Simulation summary

formula; system; method; remark; transition-state energy relative to the gas-phase reactant [eV]
dissociation of adsorbed BI3 into adsorbed BI2 and I on Mo(321); -; RPBE//rev-vdW-DF2; "the saddle is mainly another motion than the bond's breaking; a reactant or product has no intact minimum; further bonds break past the saddle"; -0.72
the reaction Ru(CH2CHCH2)2(cod)* → Ru(CH2CHCH2)(CH2CCH2)(cod)* + H* on Ru(0001) precovered with 10.1 H per nm²; 1.59 nm² cell, cod: 1,5-cyclooctadiene; r²SCAN+rVV10//rev-vdW-DF2; "the same calculation in rev-vdW-DF2 missed its lab check on clean surfaces' barriers; the search may have missed a lower arrangement of the layer; any barrier to entering the layer is left out"; -0.76
CH3CH2OH* → CH3CHOH* + H* on Rh(111) at an hfac precoverage of 1.3 nm⁻²; 1.57 nm² cell, hfac: hexafluoroacetylacetonate; optB88-vdW//rev-vdW-DF2; "the same calculation in rev-vdW-DF2 missed its lab check on clean surfaces' barriers; any barrier to entering the layer is left out"; -0.40
the reaction Ir(C2H4)2(Cp)* → Ir(C2H4)2* + (Cp)* on Ir(111) precovered with 1.9 (Cp) per nm²; 1.61 nm² cell; r²SCAN+rVV10//rev-vdW-DF2; "the same calculation in rev-vdW-DF2 missed its lab check on clean surfaces' barriers; the layer has a lower arrangement that the search missed; the path may rise further; any barrier to entering the layer is left out; only an estimate, as no saddle converged"; -0.17